First-principles data

| crystal | system | functional | remark | result |
|---|---|---|---|---|
| amorphous-phase InGaZnO$_4$ | O atom (neighbours Ga at 1.89 Å (which has 5 O), In at 2.07 Å (6 O), In at 2.28 Å (6 O), In at 2.52 Å (6 O)), defect-free, quenched sample 1 | HSE06 ΔSCF on r²SCAN geometries | not checked against measurements; a learned potential made the glass | core-level O 1s binding-energy shift (relative to its element's mean in the defect-free film) -0.44 eV |
| hydroxylated α-Al$_2$O$_3$ (0001) facet with bridge-bonded OH at a surface concentration of 15.3/nm² | O atom (in a molecule with no bond to the surface; bonded to H and C; donating an H bond to O) of intact adsorbed acetic acid, coverage 0.73 per nm² | PBEsol ΔSCF on r²SCAN+rVV10 geometries | not checked against measurements | core-level O 1s binding-energy shift (relative to O bonded to H and C in gaseous AcOH) -2.58 eV |
| cubic In$_2$O$_3$ | V$_{In}$–Hf$_{In}$, charge -2, on the In site with 6 O at 2.18 Å and the In site with 6 O at 2.13 to 2.23 Å, atom: O with 1 Hf at 2.05 Å and 2 In at 2.07 to 2.11 Å, 2.1 Å from the defect | PBEsol ΔSCF on r²SCAN geometries | such values missed their lab check | core-level O 1s binding-energy shift (relative to the perfect crystal) -1.00 eV |
| SiO$_2$ on (001) silicon (model 2) | O atom (bonded to 2 Si at 1.65 to 1.75 Å with an angle of 142°; 2.5 Å from the defect's centre; 2.1 Å into the Si from the interface) at a regular Si-Si bond with added H (charge -1; 1.6 Å into the Si from the interface) in a stack | HSE06 ΔSCF | atoms' shifts narrowly missed their lab check; one small model of the interface | core-level O 1s binding-energy shift (relative to the same atom without the defect) -1.22 eV |
| ($\bar{1}$11)-oriented monoclinic HfO$_2$ after surface hydroxylation (2.3 × 10¹⁴ terminal and 2.3 × 10¹⁴ bridging OH groups/cm²) | O atom (in C9H24HfN3O3; bonded to 2 O, and to Hf of the surface) of the adsorbed product of the step O-Hf(NEtMe)3* + O3 → O-Hf(NEtMe)2(NMeCHMe-OOOH)* (earlier: Hf(NEtMe)4 binds at O-H and loses NEtMe as HNEtMe), coverage 0.76 per nm² | PBEsol ΔSCF on r²SCAN+rVV10 geometries | not checked against measurements; the product may have lower forms; less sure, as electrons probably drifted into a level that the hole pulls down | core-level O 1s binding-energy shift (relative to O bonded to 2 O in gaseous O3) -6.80 eV |
| amorphous-phase Ga$_2$O$_3$ | O atom (neighbours Ga at 1.89 Å (which has 5 O), Ga at 2.05 Å (5 O), Ga at 2.07 Å (4 O), Ga at 2.16 Å (5 O); 3.45 Å from the defect) at an O vacancy (charge +2; the missing O was bonded to 3 Ga; nearest metals Ga at 2.4 Å, Ga at 2.5 Å, Ga at 2.6 Å, Ga at 3.5 Å and Ga at 3.5 Å) | HSE06 ΔSCF on r²SCAN geometries | not checked against measurements; a learned potential made the glass; includes a lasting rearrangement of the glass; without the cell's charged background, about 0.2 eV higher per unit of positive charge | core-level O 1s binding-energy shift (relative to its element's mean in the defect-free film) 0.01 eV |
| α-quartz SiO$_2$ | V$_{Si}$–Zr$_{Si}$, charge 0, atom: O with 1 Si at 1.60 Å and 1 Zr at 2.07 Å, 1.7 Å from the defect | PBEsol ΔSCF on r²SCAN geometries | such values missed their lab check | core-level O 1s binding-energy shift (relative to the perfect crystal) -1.88 eV |
| non-crystalline In–Ga–Zn oxide with [In]:[Ga]:[Zn] = 1:1:4 | O atom (of a hydroxyl; neighbours Ga at 1.92 Å (which has 4 O), Zn at 2.09 Å (4 O), Zn at 2.14 Å (4 O); H at 1.004 Å; 1.0 Å from the defect) at interstitial H (charge +1; as a hydroxyl; nearest metals Ga at 2.5 Å, Zn at 2.5 Å, Zn at 2.5 Å, Zn at 2.6 Å and Zn at 2.9 Å) | HSE06 ΔSCF on r²SCAN geometries | a learned potential made the glass; without the cell's charged background, about 0.2 eV higher per unit of positive charge | core-level O 1s binding-energy shift (relative to its element's mean in the defect-free film) 2.13 eV |
| layer of (001)-oriented m-HfO$_2$ with an amorphous SiO$_2$ underlayer | O atom (bonded to 3 Si at 1.77 to 1.81 Å; 4.0 Å from the defect's centre; 4.0 Å into the amorphous SiO2 from the interface) at an O vacancy (charge +2; 3.5 Å into the amorphous SiO2 from the interface) in a stack | HSE06 ΔSCF | atoms' shifts narrowly missed their lab check; one small model of the interface; includes a wider rearrangement of the stack; atoms move off their sites; includes this model's interface dipole; not converged with the cell's size | core-level O 1s binding-energy shift (relative to the mean line inside the monoclinic HfO2 without the defect) 4.30 eV |
| non-crystalline In–Ga–Zn oxide with [In]:[Ga]:[Zn] = 3:1:2 | O atom (of a hydroxyl; neighbours In at 2.32 Å (which has 6 O), In at 2.34 Å (6 O), In at 2.36 Å (6 O); H at 0.972 Å; 0.97 Å from the defect) at interstitial H (charge +1; as a hydroxyl; nearest metals In at 2.6 Å, In at 2.6 Å, In at 2.7 Å, In at 3.1 Å and In at 3.3 Å) | LAK ΔSCF on r²SCAN geometries | a learned potential made the glass; without the cell's charged background, about 0.2 eV higher per unit of positive charge | core-level O 1s binding-energy shift (relative to its element's mean in the defect-free film) 2.03 eV |
| amorphous In-Zn oxide (In:Zn = 2:1) | O atom (of a hydroxyl; neighbours In at 2.19 Å (which has 5 O), In at 2.25 Å (6 O), In at 2.42 Å (6 O); H at 0.979 Å; 0.98 Å from the defect) at an O vacancy holding two H (charge +2; as one H on metal and a hydroxyl; the missing O was bonded to 4 In; nearest metals In at 2.1 Å, In at 2.2 Å, In at 2.7 Å, In at 3.1 Å and In at 3.5 Å) | r²SCAN ΔSCF | a learned potential made the glass; without the cell's charged background, about 0.2 eV higher per unit of positive charge | core-level O 1s binding-energy shift (relative to its element's mean in the defect-free film) 1.44 eV |